Calculated properties

crystal  symmetry  system  functional  remark  shift per unit pressure of the (+2/+1) defect level measured from the valence band edge, ET − EV [meV/GPa]  pressure dependence of the (+2/+1) level depth below EC, d(EC − ET)/dP [meV/GPa]
α-quartz SiO2  P3221  interstitial Pt, in its lowest form at each charge  HSE06  energies and stresses disagree on it; not checked against measurements  46  59